Simulation summary

compound	symmetry	case	functional	remark	result
HfO2	Pca21	W on Hf's site, net spin 2 μB at charge -2 and 1 μB at charge -3	HISS	one charge is never the lowest (negative U)	configuration-coordinate difference ΔQ between the q = -2 and q = -3 equilibrium geometries 8.01 amu^½ Å; largest shift in atomic position between the relaxed -2 and -3 charge states 0.42 angstrom
hexagonal GaN	-	complex formed by Be at the Ga position and the Ga vacancy, spin-polarized, total moment 2 μB at charge state 0 and 3 μB at charge state -1	r2SCAN	the same atoms are lower as another defect; may be a broken-symmetry spin state; the spin is unsure; such energies were too low in their lab check	classical (Franck-Condon) emission energy for radiative electron capture at charge 0 1.61 eV; vertical photoionization energy for electron emission from charge state -1 2.27 eV; Eem for hole capture at q = -1 (vertical, if radiative) 0.10 eV; E_opt (vertical), hole photoionization to the valence band from charge 0 0.75 eV
the reaction Ir(hfac)(CO)2(g) + Zn(C2H5)2(g) → Ir(s) + Zn(C2H5)(hfac)(g) + C2H4(g) + 2 CO(g) + 1/2 H2(g)	-	hfac: hexafluoroacetylacetonate	ωB97M(2) with measured sublimation enthalpies	the same calculation in ωB97M-V missed its lab check	enthalpy of reaction at 298 K 1.09 eV
α-Al2O3	R-3c	complex formed by Y at the Al position and the O vacancy, charge +1, spin 1/2, about C1 symmetry, nucleus: Al with 5 O at 1.82 to 1.95 Å, with the most spin	HSE06	the isotropic part lacks core polarization	isotropic component of the aluminum-27 hyperfine interaction 178 MHz; ²⁷Al dipolar hyperfine coupling b (A∥ = a_iso + 2b) 16.2 MHz
HfZrO4	Pc	C on O's site, on the O site with 2 Hf + 2 Zr neighbours at a mean 2.19 Å, net spin 1 μB at charge -1 and 0 μB at charge -2	DD-r2SCAN	one charge is never the lowest (negative U); such values missed their lab check	E(q = -1, Req of q = -2) − E(q = -1, Req of q = -1) 1.04 eV; Huang–Rhys factor S for relaxation in charge state -1 from the geometry of charge state -2 28; effective phonon energy at charge -1, -1/-2 configuration coordinate 30 meV; E(q = -2, Req of q = -1) − E(q = -2, Req of q = -2) 1.07 eV; Huang–Rhys factor S for relaxation in charge state -2 from the geometry of charge state -1 28; effective phonon energy at charge -2, -1/-2 configuration coordinate 31 meV
β-Ga2O3	C2/m	K at the Ga position, charge +2, spin 2, on the Ga site with 4 O at a mean 1.84 Å, about C1 symmetry, nucleus: O with 3 Ga at 2.00 to 2.04 Å and 1 K at 2.26 Å, 3.79 Å from the atom with the most spin	DD-PBE0 on HSE06 geometries	a lower, rearranged state exists; the ground state is unsure	¹⁷O isotropic hyperfine coupling constant -11.1 MHz; ¹⁷O dipolar hyperfine coupling T (A∥ = a_iso + 2T) -31.1 MHz; ¹⁷O CQ -13.0 MHz; net spin within the atom's Voronoi cell 0.794 electrons
the transition state of the gas-phase protolysis BBr2I + HI → BBrI2 + HBr	-	singlet path	ωB97X-D3(BJ)	-	breaking boron–bromine bond distance 2.13 angstrom; bond order (Mayer) of the B–Br bond undergoing cleavage 0.87; breaking hydrogen–iodine bond distance 1.87 angstrom; bond order (Mayer) of the H–I bond undergoing cleavage 0.52; interatomic distance R(B-I) of the incipient bond 2.33 angstrom; Mayer bond order of the developing boron–iodine bond 0.85
monoclinic HfO2(010) between TiN(001) electrodes with 3.7 more O per nm²	-	Ti atom (bonded to 2 N at 1.86 Å and 2 O at 1.87 Å; 1.8 Å from the defect's centre; 0.9 Å outside the electrode's outer plane) at a Ti vacancy (in the electrode's outer plane) in a stack	LAK ΔSCF on r2SCAN geometries	atoms' shifts narrowly missed their lab check; one small model of the interface; includes a wider rearrangement of the stack; atoms move off their sites	Ti 2p3/2 BE (vs. EF, calibrated to one measured line) 455.93 eV; Ti 2p core-level shift relative to the mean binding energy inside the defect-free electrode 1.10 eV
amorphous InGaO_x (In/Ga = 2/1)	-	O atom (neighbours In at 2.07 Å (which has 5 O), In at 2.08 Å (5 O), In at 2.24 Å (6 O)), sample 5, generated by quenching, no defect introduced, smeared by 1 eV, energy axis anchored to the peak position measured for ZnO	r2SCAN with half a core hole	such values missed their lab check; a learned potential made the glass	O K-edge onset energy (σ = 0.25 Mb) 530.52 eV; absorption-weighted mean photon energy ⟨E⟩ at the O K edge from 528 to 548 eV 538.31 eV; position of the 1st of 4 absorption peaks at the O K edge 532.7 eV; hν at the 2nd of 4 O K-edge absorption maxima 537.1 eV; position of the 3rd of 4 oxygen K-edge X-ray absorption peaks 539.5 eV; E_peak (O K-edge XAS, peak 4 of 4) 543.0 eV
amorphous phase of In-Ga-Zn-O with 10:1:1 cation stoichiometry	-	O atom (bonded to 3 In and 1 Zn; 2.88 Å from the defect) at an O vacancy with one H 2.5 Å away (charge -1; as H on metal; the missing O was bonded to 3 In and 1 Ga; the metals nearest to the vacant site are Ga at 1.6 Å, In at 2.1 Å, In at 2.2 Å, In at 2.4 Å and In at 3.6 Å)	r2SCAN	not checked against measurements; a learned potential made the glass; the structure isn't a minimum in HSE06; metals trap two of the electrons, and in HSE06 such forms are almost never as stable as charge +1; without the cell's charged background, about 0.2 eV higher per unit of positive charge; with the core hole its sign may differ	initial-state O 1s core-level binding energy shift relative to the O average in the defect-free film 0.42 eV; initial-state O 1s core-level binding energy shift relative to the same atom in the defect-free structure -0.05 eV
pristine (0001) facet of β-phase Si3N4	-	C atom (bonded to 2 H, N and C; C-N 1.49 Å, C-C 1.52 Å) of intact adsorbed SiH2(NEt2)2, adsorbate coverage of 0.67 per nm²	r2SCAN ΔSCF on r2SCAN+rVV10 geometries	not checked against measurements; the surface is metastable, as it has a lower form; partly dissociated, with a bond stretched by over 18%; at best metastable, as a reacted form is lower	C 1s core-level shift (CLS) vs. gas-phase BDEAS C bonded to 2 H, N and C -0.37 eV; initial-state part of the C 1s shift (relative to C bonded to 2 H, N and C in gaseous SiH2(NEt2)2) 0.80 eV; final-state (screening) part of the C 1s shift (relative to C bonded to 2 H, N and C in gaseous SiH2(NEt2)2) -1.17 eV
the gas-phase protolysis BBr3 + (CH3)3CNH2 → BBr2NHC(CH3)3 + HBr	-	-	ωB97M-V//ωB97X-D3(BJ)	-	ΔHr(T = 298 K) -73.3 kJ/mol; free enthalpy of reaction ΔrG at 100 °C and 1 bar -63.8 kJ/mol; free enthalpy of reaction ΔrG at 200 °C and 1 bar -60.8 kJ/mol; free enthalpy of reaction ΔrG at 300 °C and 1 bar -57.8 kJ/mol; free enthalpy of reaction ΔrG at 400 °C and 1 bar -54.8 kJ/mol